Calculated properties

Within r2SCAN+rVV10, an As_S center in triclinic Ge4Se3S (P-1, No. 2) (alloy with an ordered atomic arrangement) is found to have a Bader charge of the As atom (defect charge 0) of -0.54 e and a Bader charge of the As atom (defect charge -1) of -0.63 e. Within HSE06 hybrid DFT, an Au_Ga center in wurtzite GaN (spin state with total moment 3 μB for defect charge +1 and 2 μB for defect charge 0) (remark: such values missed their lab check) is found to have a relaxation energy (charge +1, from the geometry of charge 0) of 0.45 eV, a Huang Rhys factor (charge +1, from the geometry of charge 0) of 18, an effective phonon energy (charge +1, along the +1/0 configuration coordinate) of 19 meV, a relaxation energy (charge 0, from the geometry of charge +1) of 0.43 eV, a Huang Rhys factor (charge 0, from the geometry of charge +1) of 16 and an effective phonon energy (charge 0, along the +1/0 configuration coordinate) of 19 meV.